Calculated properties

Q: What does r2SCAN + spin-orbit coupling give for electrons in V2O5 [P21/c]?
A: The thermopower at 900 K for a doping level of 1e+18 cm⁻³ is -742 uV/K, the thermopower at 900 K for a doping level of 1e+19 cm⁻³ is -544 uV/K, the thermopower at 900 K for a doping level of 1e+20 cm⁻³ is -349 uV/K and the thermopower at 900 K for a doping level of 1e+21 cm⁻³ is -171 uV/K.

Q: What does r²SCAN give for Ag2SiTe3 [#9]?
A: The n for E ∥ (θ = 75° from z, φ = 0° from x) is 3.149, the index of refraction for b-polarized light is 3.290 and the index of refraction for c-polarized light is 3.408.

Task: estimate the r²SCAN result for BiMg2O6P [#62] (calculated at 300 K).
Answer: cubic force at classical thermal amplitudes (% of harmonic) 14, percentage share of four-phonon interactions in the scattering of heat-conducting phonons 18 and coherences' conductivity κC as a percentage of total lattice thermal conductivity 14

Q: What does r²SCAN give for YInO3 (yttrium indate) [#185] (calculated at 600 K)?
A: The upper cut-off frequency enclosing 50% of the integrated spectral thermal conductivity κ(ω) is 59 1/cm and the upper cut-off frequency enclosing 90% of the integrated spectral thermal conductivity κ(ω) is 135 1/cm.

Q: What does r²SCAN give for LaMoN3 [R3c]?
A: The largest thickness-shear coupling k² is 54.0 %, the maximum effective transverse piezoelectric coefficient e31,f is 8.86 C m⁻² and the energy harvesting figure of merit in the optimum orientation is 64.0 GPa.

Q: What does r²SCAN give for B-type aluminium metaphosphate?
A: The static dielectric constant ε0 is 4.3.

Task: estimate the r2SCAN + spin-orbit coupling result for electrons in Al3BC [P63/mmc] (remark: The undoped crystal's own electrons and holes change the coefficient by 10 μV/K or more up to 10¹⁹ per cm³ at 900 K, and the second set's often at heavier doping and lower temperature too. Those values hang on the gap, and on giving electrons and holes the same relaxation time. r2SCAN usually makes a gap too narrow. HSE06 gives these bands a gap of 0.99 eV).
Answer: thermopower at room temperature for a doping level of 1e+18 cm⁻³ -442 uV/K, thermopower at room temperature for a doping level of 1e+19 cm⁻³ -249 uV/K, thermopower at room temperature for a doping level of 1e+20 cm⁻³ -92 uV/K and thermopower at room temperature for a doping level of 1e+21 cm⁻³ -31 uV/K

Q: What does PBEsol + spin-orbit coupling give for YHf2N3 [P-3m1]?
A: The maximum phonon energy is 67 meV.

Task: estimate the r2SCAN+U result for MnSiO3 [Pbcn] (at 300 K).
Answer: median phonon mean free path for heat conduction 2.5 nm, median phonon group velocity (heat-carrying modes) 2.4 km/s and τ_median of heat-conducting phonons 1.1 ps

Task: estimate the HSE06 + spin-orbit coupling result for conduction electrons in InZnAgTe3 [#8].
Answer: (S²σ/τ)_max at room temperature subject to abs(S) ≥ 100 μV/K 1.2 ×10¹⁰ W/(m K² s) and (S²σ/τ)_max at T = 600 K subject to abs(S) ≥ 100 μV/K 3.7 ×10¹⁰ W/(m K² s)

Q: What does r2SCAN+rVV10 give for CeSe2Br2 [#12] (calculated at 300 K)?
A: The median velocity of phonons carrying heat along the best-conducting direction is 1.1 km/s and the median lifetime of heat-carrying phonons along the direction of highest thermal conductivity is 8.7 ps.

Task: estimate the r²SCAN result for LaCa3P3 [#198] (calculated at 300 K).
Answer: median phonon mean free path for heat conduction 21 nm, median phonon group velocity (heat-carrying modes) 2.6 km/s and τ_median of heat-conducting phonons 6.2 ps